Calculated properties

monoclinic InGaZnO₄ (indium gallium zinc oxide) (space group P2/m, #10), vanadium incorporated on the gallium sublattice, Ga and Zn ordered in rows, charge +2, atom: Ga with 5 O at 1.87 to 2.09 Å, 3.3 Å from the defect | HSE06 ΔSCF on r²SCAN geometries (remark: such values missed their lab check, which had only other elements) | core-level Ga 2p binding-energy shift (relative to the perfect crystal): 0.82 eV